Computed values

Compound & Symmetry & Case & Functional & Remark & Result \\
\hline
ordered Cu2ZnSi0.5Ge0.5S2Te2 & Amm2 & - & PET-MAD-S 1.6 (machine-learned potential) & - & Voigt–Reuss–Hill shear modulus 28.51 GPa; modulus of elasticity (Hill average) 74.57 GPa; maximum zone-centre vibrational frequency of the computational cell 412.9 cm^-1; E_mix (ref. Cu2ZnGeS2Te2 and Cu2ZnSiS2Te2, both Fmm2) 0.642 meV atom⁻¹; Poisson's ratio (Voigt–Reuss–Hill average) 0.308; longitudinal wave speed cL in a polycrystal 4.435 km/s \\
Hf3Ge2 & P4/mbm & - & r²SCAN+rVV10 & - & near-Fermi-level density of states (DOS, window half-width ≈ 0.4 eV) 0.603 states/eV per atom \\
ThNiPb & F-43m & (110) surface, 7.0 Å film & HSEsol+SOC & - & vacuum work function 3.6 eV \\
ditungsten trinitride & Cm & neutral N-site vacancy (site 2 of 4), 30-atom host supercell, W-rich regime & r²SCAN+SOC & doubtful: it includes the strain energy of another functional's geometry & defect formation enthalpy ΔHf 1.8 eV \\